We ran r²SCAN ΔSCF on HSE06 geometries on the mean line of the regular N atoms inside the GaN in a stack of pseudomorphic Al0.5Ga0.5N on GaN(0001) (remark: one small model of the interface; the alloy is an ordered stand-in) and found that its binding energy E$_{b}$ of nitrogen 1s electrons from the top of the GaN valence band, anchored to one experimental line is 395.70 eV.